[PBE] ordered Sn0.25Si0.25Ge0.5O2 (P-1, no. 2): modulus of rigidity (Hill average) = 119.5 GPa, E_Hill = 303.4 GPa, highest zone-center phonon frequency of the computed cell = 751.3 cm-1, Hill-averaged Poisson ratio = 0.270, longitudinal wave velocity of the polycrystalline aggregate = 7.770 km s⁻¹, transverse sound velocity vt of the polycrystalline aggregate = 4.361 km s⁻¹
[PET-OMat-S (machine-learned potential)] PdPtHgTe3 (C2/m, no. 12): modulus of rigidity (Hill average) = 18.42 GPa, E_Hill = 49.22 GPa, highest zone-center phonon frequency of the computed cell = 200.8 cm-1, energy of mixing ΔE_mix (reference states: Pt2HgTe3 and Pd2HgTe3, both in space group P-3m1) = 0.153 meV/atom, Hill-averaged Poisson ratio = 0.336, longitudinal wave velocity of the polycrystalline aggregate = 2.787 km s⁻¹
[SevenNet-0 (machine-learned potential)] Hf6In5 (P63/mmc): modulus of rigidity (Hill average) = 25.58 GPa, E_Hill = 70.48 GPa, elastic tensor component C11 = 123.1 GPa, elastic tensor component C12 = 77.07 GPa, elastic tensor component C13 = 81.99 GPa, elastic tensor component C33 = 140.7 GPa
[PET-OMat-S (machine-learned potential)] Y2PN (P4/mmm): modulus of rigidity (Hill average) = 72.30 GPa, E_Hill = 177.4 GPa, energy of mixing ΔE_mix (reference states: YN and YP, both in space group Fm-3m) = 325.5 meV/atom, Hill-averaged Poisson ratio = 0.227, longitudinal wave velocity of the polycrystalline aggregate = 6.499 km s⁻¹, transverse sound velocity vt of the polycrystalline aggregate = 3.862 km s⁻¹
[SevenNet-l3i5 (machine-learned potential)] Y4In3Cu (Im-3m, no. 229): modulus of rigidity (Hill average) = 16.93 GPa, E_Hill = 46.49 GPa, highest zone-center phonon frequency of the computed cell = 149.1 cm-1, energy of mixing ΔE_mix (reference states: YCu and YIn, both in space group Pm-3m) = 22.11 meV/atom, Hill-averaged Poisson ratio = 0.373, longitudinal wave velocity of the polycrystalline aggregate = 3.686 km s⁻¹
[MACE-MPA-0 (machine-learned potential)] Ca3CTe (Pm-3m, no. 221): modulus of rigidity (Hill average) = 26.21 GPa, E_Hill = 64.77 GPa, elastic tensor component C11 = 70.36 GPa, elastic tensor component C12 = 25.99 GPa, elastic tensor component C44 = 29.30 GPa, Hill-averaged Poisson ratio = 0.235
[MACE-MPA-0 (machine-learned potential)] ordered Ge1.5Si1.5N4 (C2, no. 5): modulus of rigidity (Hill average) = 116.8 GPa, E_Hill = 295.6 GPa, Hill-averaged Poisson ratio = 0.266, hardness (Vickers, empirical estimate) = 17.63 GPa
[EAM (force field)] Co2Cu2Al (Imm2, no. 44) (remark: doubtful: it relaxed to a cell whose proportions differ from the given one's by over 8%): modulus of rigidity (Hill average) = 34.70 GPa, E_Hill = 92.54 GPa, Hill-averaged Poisson ratio = 0.334, longitudinal wave velocity of the polycrystalline aggregate = 4.383 km s⁻¹, transverse sound velocity vt of the polycrystalline aggregate = 2.190 km s⁻¹, Debye temperature (elastic) = 315.3 K
[MACE-MPA-0 (machine-learned potential)] Au2AgSn3 (P-6m2): modulus of rigidity (Hill average) = 12.51 GPa, E_Hill = 35.20 GPa, elastic tensor component C11 = 77.08 GPa, elastic tensor component C12 = 64.46 GPa, elastic tensor component C13 = 46.01 GPa, elastic tensor component C33 = 101.5 GPa
[MACE-MPA-0 (machine-learned potential)] antiperovskite Ca3NBi: modulus of rigidity (Hill average) = 39.40 GPa, E_Hill = 94.19 GPa, elastic tensor component C11 = 96.74 GPa, elastic tensor component C12 = 28.86 GPa, elastic tensor component C44 = 43.54 GPa, Hill-averaged Poisson ratio = 0.195
[CHGNet 0.3.0 (machine-learned potential)] CuAu-ordered GaSb0.5As0.5 (P-4m2, no. 115): modulus of rigidity (Hill average) = 8.50 GPa, E_Hill = 23.77 GPa, energy of mixing ΔE_mix (reference states: GaAs and GaSb, both in space group F-43m) = -2.065 meV/atom, Hill-averaged Poisson ratio = 0.399, longitudinal wave velocity of the polycrystalline aggregate = 3.106 km s⁻¹, transverse sound velocity vt of the polycrystalline aggregate = 1.276 km s⁻¹
[SevenNet-0+D3(BJ) (machine-learned potential)] MgGeBr6 (R3): modulus of rigidity (Hill average) = 5.78 GPa, E_Hill = 15.04 GPa, elastic tensor component C11 = 32.90 GPa, elastic tensor component C12 = 12.53 GPa, elastic tensor component C13 = 3.89 GPa, elastic tensor component C33 = 16.45 GPa